Computed values

gallium arsenide (GaAs), Be substitutional on Ga neighboring the Ga vacancy (Be_Ga–V_Ga)
functional: HSE
remark: Be_Ga–v_Ga(0) can rearrange into a lower defect; the host may rearrange around Be_Ga–v_Ga(0); Be_Ga–v_Ga can rearrange into a lower defect; shallow levels aren't counted
upper limit of the stable charge-state range: 0 e

gallium nitride (GaN), H at an interstitial site neighboring H at an interstitial site (H_i–H_i)
functional: HSE
remark: shallow levels aren't counted
upper limit of the stable charge-state range: 2 e
most negative stable charge state: 0 e

zinc-blende boron nitride, C substitutional on N neighboring a C substitutional on N (C_N–C_N)
functional: HSE
remark: shallow levels aren't counted
upper limit of the stable charge-state range: 1 e
most negative stable charge state: -2 e

bixbyite In2O3 [Ia-3], Ga on In's site next to N on O's site
functional: HSE
remark: the host may rearrange around Ga_In–N_O(+4); shallow levels aren't counted
upper limit of the stable charge-state range: 4 e

C [Fd-3m], B on C's site next to Mg on C's site
functional: HSE
remark: shallow levels aren't counted
upper limit of the stable charge-state range: 1 e
most negative stable charge state: -2 e

zinc oxide (ZnO), Mg substitutional on Zn neighboring a N substitutional on O (Mg_Zn–N_O)
functional: HSE
remark: the host may rearrange around Mg_Zn–N_O(+3); shallow levels aren't counted
upper limit of the stable charge-state range: 3 e

zinc-blende InP [F-43m], Mg on In's site next to Mg on In's site
functional: HSE
remark: the host may rearrange around Mg_In–Mg_In(0); shallow levels aren't counted
upper limit of the stable charge-state range: 0 e

monoclinic hafnium oxide [P21/c], N substitutional on O neighboring a Sc substitutional on Hf (N_O–Sc_Hf)
functional: HSE
remark: N_O–Sc_Hf(+4) has rearranged away from the named sites; shallow levels aren't counted
upper limit of the stable charge-state range: 4 e

alpha-quartz germanium dioxide, Al substitutional on Ge neighboring a Si substitutional on Ge (Al_Ge–Si_Ge)
functional: HSE
remark: shallow levels aren't counted
upper limit of the stable charge-state range: 1 e
most negative stable charge state: -1 e

monoclinic zirconia, C substitutional on O neighboring a Sc substitutional on Zr (C_O–Sc_Zr)
functional: HSE
remark: shallow levels aren't counted
upper limit of the stable charge-state range: 5 e
most negative stable charge state: -3 e

α-alumina, N substitutional on O neighboring a N substitutional on O (N_O–N_O)
functional: HSE
remark: N_O–N_O(+4) may not be converged; the host may rearrange around N_O–N_O(+4); shallow levels aren't counted
upper limit of the stable charge-state range: 4 e

wurtzite AlN [P63mc], Mg on Al's site next to Sc on Al's site
functional: HSE
remark: shallow levels aren't counted
upper limit of the stable charge-state range: 0 e
most negative stable charge state: -1 e